Crystal, Symmetry, Case, Theory, Remark, Work function [eV], observed
rutile-type WO₂, -, "(100) facet, film 5.0 angstroms in thickness", PBEsol, -, 6.33, WO2 (P21/c): work function 4.95 eV
GeBiSbSe₄, #160, "two-dimensional structure, 2L", rev-vdW-DF2, doubtful, 4.60, -
CsCl-type MgAu, -, "(110) facet, film 20.8 angstroms in thickness", PBE+D3, -, 4.16, -
IrGa₃, #136, "(100) facet, film 6.5 angstroms in thickness", PBEsol, -, 4.31, -
InSb, -, "(110)-oriented film, thickness ~9 Å, N replacing the outermost Sb atoms", PBE, -, 4.55, -
CoNiGeSi, P21, "(100) surface, 9.1 Å film", WC, -, 4.62, -
α-MoGe₂, -, "(001) facet, film 8.5 angstroms in thickness", optB86b-vdW, -, 4.19, -
δ1-MoN, -, "(112̄0) facet, film 8.6 angstroms in thickness", PBE, -, 4.34, MoN (phase not stated): work function 5.33 eV (capacitor top electrode material)